1. PrBi$_{7}$Sn$_{6}$O$_{24}$ (P1): HSE06 with spin-orbit coupling where it matters, over all directions (remark: without spin-orbit coupling) electron effective mass 0.81 m_0
2. Ga4SnS4 (Pa-3): r2SCAN, without spin-orbit coupling, over all directions electron effective mass 0.28 m_0
3. TlAsO$_{3}$ (R$\bar{3}$): HSE06 with spin-orbit coupling where it matters, over all directions electron effective mass 0.87 m_0
4. Te$_{2}$O$_{5}$ (P2$_{1}$): r2SCAN+rVV10 electron effective mass 1.07 m_0
5. MgTe$_{2}$O$_{5}$ (Pbcn): r2SCAN, without spin-orbit coupling, over all directions electron effective mass 1.14 m_0
6. RbPrTe$_{4}$ (P4/nbm), carriers: electrons: HSE06 with spin-orbit coupling where it matters, over all directions (remark: without spin-orbit coupling) electron effective mass 0.48 m_0
7. ordered Ba$_{0.5}$Sr$_{0.5}$O (R$\bar{3}$m): HSE06 with spin-orbit coupling where it matters, over all directions electron effective mass 0.52 m_0
8. BaTe$_{2}$ (I4/mcm): r2SCAN+rVV10 electron effective mass 0.46 m_0
9. Cd$_{2}$Nb$_{2}$O$_{7}$ (Fd$\bar{3}$m): HSE06 with spin-orbit coupling where it matters, over all directions electron effective mass 0.38 m_0
10. MgGa$_{2}$GeN$_{4}$ (Pmn2$_{1}$): HSE06 with spin-orbit coupling where it matters, over all directions electron effective mass 0.24 m_0
11. monoclinic NaSbS2 (C2/c): r2SCAN, without spin-orbit coupling, over all directions electron effective mass 0.44 m_0
12. BaTe$_{2}$O$_{6}$ (Cmcm): HSE06 with spin-orbit coupling where it matters, over all directions electron effective mass 1.06 m_0
13. CuCdAlTe$_{3}$ (C222$_{1}$): r2SCAN+rVV10 electron effective mass 0.13 m_0
14. Nb$_{2}$MoO$_{6}$ (P4$_{2}$/mnm): r2SCAN+rVV10, without spin-orbit coupling, over all directions electron effective mass 1.02 m_0
15. Li2SiF6 (P321): r2SCAN+rVV10 electron effective mass 0.66 m_0
16. h-YInO$_{3}$: r2SCAN+rVV10, without spin-orbit coupling, over all directions electron effective mass 0.41 m_0
17. LaLu$_{3}$S$_{6}$ (P2$_{1}$/m): r2SCAN electron effective mass 0.69 m_0
18. TlBiO3 (R3c): HSE06 with spin-orbit coupling where it matters, over all directions electron effective mass 1.66 m_0
19. PbGa2O5 (Cmcm): r2SCAN electron effective mass 0.24 m_0
20. ordered AgGa$_{0.5}$Al$_{0.5}$O$_{2}$ (P$\bar{3}$m1): r2SCAN, without spin-orbit coupling, over all directions electron effective mass 0.43 m_0
21. K$_{3}$Sc(PO$_{4}$)$_{2}$ (P$\bar{3}$m1): r2SCAN+rVV10 electron effective mass 1.89 m_0
22. CsCd(NO$_{3}$)Br$_{2}$ (P6$_{3}$/mmc): r2SCAN+rVV10 electron effective mass 1.99 m_0
23. ordered CdTe$_{0.5}$Se$_{0.5}$ (P$\bar{4}$m2), carriers: electrons: HSE06 with spin-orbit coupling where it matters, over all directions electron effective mass 0.11 m_0
24. Li$_{2}$NbOF$_{5}$ (Cm): r2SCAN+rVV10, without spin-orbit coupling, over all directions electron effective mass 11.60 m_0
25. ordered Mg$_{0.5}$Cd$_{0.5}$O (R$\bar{3}$m): r2SCAN, without spin-orbit coupling, over all directions electron effective mass 0.26 m_0
26. CdS (P63mc): r2SCAN+rVV10 electron effective mass 0.16 m_0 [measured: CdS (phase not stated): electron mass 0.21 m_e (weighted average over directions)]
27. In$_{3}$AsTe$_{3}$ (Cm), carriers: both: HSE06 with spin-orbit coupling where it matters, over all directions electron effective mass 0.10 m_0
28. SrAuO$_{2}$ (C2/m): HSE06 with spin-orbit coupling where it matters, over all directions electron effective mass 0.58 m_0
29. CaCu2O4 (I41/a): HSE06 with spin-orbit coupling where it matters, over all directions electron effective mass 2.11 m_0
30. SrCdO2 (Pnma), carriers: electrons: HSE06 with spin-orbit coupling where it matters, over all directions electron effective mass 0.32 m_0
31. Ca7CdNb16O32 (Cm), carriers: electrons: HSE06 with spin-orbit coupling where it matters, over all directions electron effective mass 3.38 m_0
32. perovskite SrSnO$_{3}$ (Pnma): r2SCAN, without spin-orbit coupling, over all directions electron effective mass 0.37 m_0